[DFT-r2SCAN] InGaZnO4 with an amorphous structure, O atom (bonded to 2 In and 2 Zn; 3.59 Å from the defect) at an O vacancy holding two H (charge +2; as one H on metal and a hydroxyl; the missing O was bonded to 3 In; nearest metals In at 2.0 Å, In at 2.1 Å, In at 2.3 Å, Zn at 3.1 Å and In at 3.2 Å) (remark: not checked against measurements; a learned potential made the glass; without the cell's charged background, about 0.2 eV higher per unit of positive charge; with the core hole its sign may differ): initial-state contribution to the O 1s binding energy shift from the average over O atoms in the defect-free film = 0.06 eV, change in the atom's initial-state O 1s binding energy on introducing the defect = -0.01 eV